Calculated properties

r²SCAN run on Mg13Ir intermetallic [C2/m] finished: minimum magnesium–iridium bond distance d_min = 2.82 Å, nearest-neighbour spacing d(Mg–Mg) = 2.92 Å
r²SCAN run on La2CuAg3Al4 intermetallic [P-4m2] finished: minimum silver–aluminum bond distance d_min = 2.56 Å, minimum copper–aluminum bond distance d_min = 2.56 Å, minimum lanthanum–aluminum bond distance d_min = 3.39 Å
r²SCAN run on Sr3LaSi8 [P-4m2] finished: nearest-neighbour spacing d(Si–Si) = 2.29 Å, minimum lanthanum–silicon bond distance d_min = 3.16 Å, minimum strontium–silicon bond distance d_min = 3.17 Å
r²SCAN run on LaPtSiN [P4/nmm] finished: minimum silicon–nitrogen bond distance d_min = 1.73 Å, minimum lanthanum–nitrogen bond distance d_min = 2.43 Å, minimum platinum–silicon bond distance d_min = 2.43 Å
r²SCAN run on Au2Zn2Sn [P4/mbm] finished: minimum gold–zinc bond distance d_min = 2.71 Å, nearest-neighbour spacing d(Sn–Sn) = 2.92 Å
r²SCAN run on W5Pt3 intermetallic [Cmmm] finished: nearest-neighbour spacing d(Pt–Pt) = 2.74 Å, nearest-neighbour spacing d(W–W) = 2.76 Å, minimum tungsten–platinum bond distance d_min = 2.79 Å
r2SCAN+rVV10 run on At5CuLi4 [R3m] finished: minimum copper–astatine bond distance d_min = 2.71 Å, minimum lithium–astatine bond distance d_min = 2.81 Å
r²SCAN run on potassium zinc fluoride K3Zn2F8 [R-3m] finished: minimum zinc–fluorine bond distance d_min = 1.85 Å, minimum potassium–fluorine bond distance d_min = 2.54 Å
r²SCAN run on Rb2Nd(NO3)5·4H2O [Cc] finished: minimum hydrogen–oxygen bond distance d_min = 0.96 Å, minimum nitrogen–oxygen bond distance d_min = 1.22 Å, minimum neodymium–oxygen bond distance d_min = 2.53 Å, minimum rubidium–oxygen bond distance d_min = 2.84 Å
r²SCAN run on rubidium iron plutonium oxide Rb2FePu3O12 [C2/m] finished: minimum plutonium–oxygen bond distance d_min = 1.88 Å, minimum iron–oxygen bond distance d_min = 1.91 Å, minimum rubidium–oxygen bond distance d_min = 3.23 Å
r²SCAN run on MoRh5Pt2 intermetallic [Pbam] finished: minimum molybdenum–rhodium bond distance d_min = 2.65 Å, minimum rhodium–platinum bond distance d_min = 2.68 Å
r²SCAN run on LaMg2Rh [Cmcm] finished: minimum lanthanum–rhodium bond distance d_min = 2.59 Å, minimum magnesium–rhodium bond distance d_min = 2.77 Å
r²SCAN run on Ag2In8Ga intermetallic [C2/m] finished: minimum indium–gallium bond distance d_min = 2.80 Å, nearest-neighbour spacing d(Ag–Ag) = 2.87 Å, minimum silver–indium bond distance d_min = 2.89 Å
r²SCAN run on Bi2WO6 [P42/mnm] finished: minimum tungsten–oxygen bond distance d_min = 1.92 Å, minimum bismuth–oxygen bond distance d_min = 2.29 Å
r²SCAN run on Mg2ZrIn3 [Cmmm] finished: minimum magnesium–indium bond distance d_min = 3.10 Å, minimum zirconium–indium bond distance d_min = 3.10 Å
r2SCAN+rVV10 run on C10H10Cl6N2O2U [P-1] finished: minimum uranium–chlorine bond distance d_min = 2.65 Å
r2SCAN+rVV10 run on yttrium ruthenium chloride Y6RuCl10 [P-1] finished: minimum yttrium–ruthenium bond distance d_min = 2.59 Å, minimum yttrium–chlorine bond distance d_min = 2.65 Å
r2SCAN+U run on bismuth nickel tin oxide BiNi2SnO6 [R3] finished: minimum nickel–oxygen bond distance d_min = 2.03 Å, minimum tin–oxygen bond distance d_min = 2.05 Å, minimum bismuth–oxygen bond distance d_min = 2.20 Å
r²SCAN run on yttrium zirconium nitride YZr4N6 [Cmcm] finished: minimum zirconium–nitrogen bond distance d_min = 2.05 Å, minimum yttrium–nitrogen bond distance d_min = 2.32 Å
r²SCAN run on magnesium cobalt silicide MgCoSi3 [Cmmm] finished: minimum cobalt–silicon bond distance d_min = 2.21 Å, minimum magnesium–cobalt bond distance d_min = 2.88 Å
r²SCAN run on CoGeTe [Pbca] finished: minimum cobalt–germanium bond distance d_min = 2.35 Å, minimum cobalt–tellurium bond distance d_min = 2.57 Å
r²SCAN run on uranium iron silicide U3Fe2Si7 [Cmmm] finished: minimum iron–silicon bond distance d_min = 2.22 Å, minimum uranium–silicon bond distance d_min = 2.83 Å
r²SCAN run on Ti4WZn3 intermetallic [P4/mmm] finished: minimum titanium–tungsten bond distance d_min = 2.70 Å, minimum titanium–zinc bond distance d_min = 2.72 Å
r²SCAN run on FePt2 intermetallic [Immm] finished: minimum iron–platinum bond distance d_min = 2.68 Å